DFT results

r²SCAN+rVV10 predicts that Rb2CaCeSe4 in P2/m has a mean Bader basin volume V_Bader of Rb of 28.7 Å³, a mean Bader basin volume V_Bader of Ca of 14.1 Å³, a mean Bader basin volume V_Bader of Ce of 19.9 Å³ and a mean Bader basin volume V_Bader of Se of 39.8 Å³.
HSE06 gives monoclinic CrVSe3 in P2_1/m, monoclinic a calculated bandgap of 0.9 eV.
r²SCAN+rVV10 predicts that triclinic C16H28CoN10O10 in P-1, triclinic has an energy offset ΔE to the next same-spin valence band of 0.16 eV and a magnitude of the VBM offset between spin channels of 0.67 eV.
r2SCAN gives orthorhombic BaPtGe2 in Cmcm, orthorhombic an absolute value of eQV_zz/h at the germanium nucleus of 24.8 MHz and a highest NQR transition frequency for Ge of 4.10 MHz.
r²SCAN shifted to the HSE06 gap gives triclinic LaBePuN3 in P-1, triclinic a calculated energy difference ΔE (absorption onset minus band gap) of 0.28 eV, a photon energy at which the direct absorption coefficient reaches 10 μm⁻¹ of 1.85 eV, a direct contribution to the absorption coefficient at 589 nm of 18 per μm and a theoretical maximum power conversion efficiency of a 0.5 μm thick solar cell from direct absorption of 24.1 %.
r²SCAN+U gives monoclinic KPuO(AsO4) in C2/c, monoclinic a local magnetic moment on Pu of 3.47 μ_B.
HSE06 predicts that monoclinic C4H8K2N4NiO10 in P2_1/c, monoclinic has a calculated E_g (direct) of 4.01 eV and a calculated band gap including spin-orbit coupling of 3.91 eV.
r²SCAN+U+rVV10 predicts that triclinic C8H16CoO12 in P-1, triclinic has a m_h* (∥ a) of 0.99 m0 and a hole effective mass perpendicular to the ac plane of 7.8 m0.